DFT results

According to r2SCAN+rVV10, La₂Sb₂TeS (P4mm) has a La 5d orbital occupancy per atom of 2.0, a La 4f orbital occupancy per atom of 0.2, a band center ε_4f − EF of occupied La states of -1.68 eV, a Sb 5s orbital occupancy per atom of 1.7, a band center ε_5s − EF of occupied Sb states of -9.09 eV and a Sb 5p orbital occupancy per atom of 3.3. At the r2SCAN meta-GGA level, NiCu4Zn4 (I4/mmm) shows a Ni 3d orbital occupancy per atom of 9.1, a band center ε_3d − EF of occupied Ni states of -1.60 eV, a Cu 3d orbital occupancy per atom of 9.8, a band center ε_3d − EF of occupied Cu states of -3.32 eV, a Zn 3d orbital occupancy per atom of 10 and a band center ε_3d − EF of occupied Zn states of -7.79 eV. According to r2SCAN+rVV10, TlInSn2Br6 (R3) has a Tl 6s orbital occupancy per atom of 2.0, an occupied Tl 6s band centre relative to the VBM of -3.87 eV, a Tl 6p orbital occupancy per atom of 0.8, an In 5s orbital occupancy per atom of 1.9, an occupied In 5s band centre relative to the VBM of -2.12 eV and an In 5p orbital occupancy per atom of 0.8. According to r2SCAN meta-GGA, La4AlGe (F-43m) has a La 5d orbital occupancy per atom of 2.1, a band center ε_5d − EF of occupied La states of -1.30 eV, a La 4f orbital occupancy per atom of 0.1, a band center ε_4f − EF of occupied La states of -1.01 eV, an Al 3p orbital occupancy per atom of 2.1 and a band center ε_3p − EF of occupied Al states of -1.63 eV. According to r2SCAN+U+rVV10, Rb₂AgCrCl₆ (Fm3̄m) has a Cl 3p orbital occupancy per atom of 5.6 and an occupied Cl 3p band centre relative to the VBM of -2.11 eV. At the r2SCAN+rVV10 level, C₂H₈Mn₂N₂Se₂ (Pbca) shows a N 2p orbital occupancy per atom of 4.0, an occupied N 2p band centre relative to the VBM of -6.42 eV, a H 1s orbital occupancy per atom of 0.6, an occupied H 1s band centre relative to the VBM of -6.76 eV, a Mn 3d orbital occupancy per atom of 5.3 and an occupied Mn 3d band centre relative to the VBM of -2.34 eV. At the r2SCAN meta-GGA level, Y2Ni3PtGa2 (P3m1) shows an Y 4d orbital occupancy per atom of 2.1, a band center ε_4d − EF of occupied Y states of -2.57 eV, a Ni 3d orbital occupancy per atom of 8.9, a band center ε_3d − EF of occupied Ni states of -1.77 eV, a Pt 5d orbital occupancy per atom of 9.0 and a band center ε_5d − EF of occupied Pt states of -3.80 eV. At the r2SCAN meta-GGA level, Sc₄FeZn (C2/c) shows a Sc 3d orbital occupancy per atom of 1.9, a band center ε_3d − EF of occupied Sc states of -1.28 eV, a Fe 3d orbital occupancy per atom of 6.9, a band center ε_3d − EF of occupied Fe states of -2.09 eV, a Zn 3d orbital occupancy per atom of 9.9 and a band center ε_3d − EF of occupied Zn states of -7.14 eV. According to r2SCAN+rVV10, C₁₀H₁₄Cl₆Ga₂S₂ (C2/c) has a Ga 4s orbital occupancy per atom of 0.9, an occupied Ga 4s band centre relative to the VBM of -8.07 eV, a Ga 4p orbital occupancy per atom of 1.5, a C 2p orbital occupancy per atom of 3.2, a H 1s orbital occupancy per atom of 0.6 and an occupied H 1s band centre relative to the VBM of -4.96 eV. At the r2SCAN+rVV10 level, C₆H₉Cl₃N₂O₅Sn (P1̄) shows a Cl 3p orbital occupancy per atom of 5.5 and an occupied Cl 3p band centre relative to the VBM of -1.91 eV. At the r2SCAN+rVV10 level, C₁₆H₁₂Br₂N₄Zn (P1̄) shows a Zn 3d orbital occupancy per atom of 10, an occupied Zn 3d band centre relative to the VBM of -5.25 eV, a C 2p orbital occupancy per atom of 2.8, an occupied C 2p band centre relative to the VBM of -4.90 eV, a N 2p orbital occupancy per atom of 3.6 and an occupied N 2p band centre relative to the VBM of -4.37 eV. According to r2SCAN meta-GGA, AgAlSnS₄ (I4̄) has a S 3p orbital occupancy per atom of 4.7 and an occupied S 3p band centre relative to the VBM of -2.40 eV. At the r2SCAN meta-GGA level, NaSrAlF₆ (Pna2₁) shows an Al 3p orbital occupancy per atom of 0.5, an occupied Al 3p band centre relative to the VBM of -2.72 eV, a F 2p orbital occupancy per atom of 5.7 and an occupied F 2p band centre relative to the VBM of -1.40 eV. At the r2SCAN+rVV10 level, InTi₄Se₈ (R3̄m) shows an In 5s orbital occupancy per atom of 1.5, a band center ε_5s − EF of occupied In states of -4.27 eV, an In 5p orbital occupancy per atom of 1.3, a Ti 3d orbital occupancy per atom of 2.7, a band center ε_3d − EF of occupied Ti states of -3.02 eV and a Se 4p orbital occupancy per atom of 4.5. At the r2SCAN meta-GGA level, Ni₂Rh₄IrPt (P4/mmm) shows a Ni 3d orbital occupancy per atom of 8.7, a band center ε_3d − EF of occupied Ni states of -2.17 eV, a Rh 4d orbital occupancy per atom of 8.2, a band center ε_4d − EF of occupied Rh states of -3.06 eV, an Ir 5d orbital occupancy per atom of 7.8 and a band center ε_5d − EF of occupied Ir states of -3.65 eV. At the r2SCAN meta-GGA level, BaCa2Ga2Al2 (R-3m) shows a Ba 5p orbital occupancy per atom of 6.0, a band center ε_5p − EF of occupied Ba states of -13.98 eV, a Ga 4s orbital occupancy per atom of 1.2, a band center ε_4s − EF of occupied Ga states of -6.80 eV, a Ga 4p orbital occupancy per atom of 3.0 and a band center ε_4p − EF of occupied Ga states of -2.30 eV. At the r2SCAN+rVV10 level, Ba₂AlSbTe₅ (Pnma) shows a Te 5s orbital occupancy per atom of 1.8, an occupied Te 5s band centre relative to the VBM of -10.15 eV, a Te 5p orbital occupancy per atom of 4.8 and an occupied Te 5p band centre relative to the VBM of -1.58 eV. According to r2SCAN meta-GGA, NaEuP₃O₉ (P1̄) has an O 2p orbital occupancy per atom of 4.6 and an occupied O 2p band centre relative to the VBM of -7.72 eV. According to r2SCAN meta-GGA, SnOF₂ (P2₁) has a F 2p orbital occupancy per atom of 5.6 and an occupied F 2p band centre relative to the VBM of -3.47 eV. According to r2SCAN meta-GGA, Ti₅AgAl₄ (P4/mmm) has a Ti 3d orbital occupancy per atom of 3.0, a band center ε_3d − EF of occupied Ti states of -1.43 eV, an Ag 4d orbital occupancy per atom of 9.7, a band center ε_4d − EF of occupied Ag states of -5.27 eV, an Al 3p orbital occupancy per atom of 2.4 and a band center ε_3p − EF of occupied Al states of -3.04 eV. At the r2SCAN meta-GGA level, Ti2PdPtCu2Al2 (P-4m2) shows a Ti 3d orbital occupancy per atom of 2.9, a band center ε_3d − EF of occupied Ti states of -2.23 eV, a Pd 4d orbital occupancy per atom of 9.2, a band center ε_4d − EF of occupied Pd states of -4.16 eV, a Pt 5d orbital occupancy per atom of 8.9 and a band center ε_5d − EF of occupied Pt states of -4.40 eV. According to r2SCAN meta-GGA, K₂UO₂F₄ (C2/m) has a K 3p orbital occupancy per atom of 6.0, an occupied K 3p band centre relative to the VBM of -10.68 eV, a U 6d orbital occupancy per atom of 1.6, an occupied U 6d band centre relative to the VBM of -3.06 eV, a U 5f orbital occupancy per atom of 2.6 and an occupied U 5f band centre relative to the VBM of -1.47 eV. At the r2SCAN+U level, Rb₃Pu(PO₄)₂ (C2/m) shows a Rb 4p orbital occupancy per atom of 6.0, an occupied Rb 4p band centre relative to the VBM of -11.10 eV, a Pu 6d orbital occupancy per atom of 1.2, an occupied Pu 6d band centre relative to the VBM of -5.66 eV, a Pu 5f orbital occupancy per atom of 5.2 and an occupied Pu 5f band centre relative to the VBM of -0.44 eV. According to r2SCAN+U+rVV10, CsRb2MoCl6 (Pmmn) has a Cl 3p orbital occupancy per atom of 5.6 and an occupied Cl 3p band centre relative to the VBM of -2.02 eV.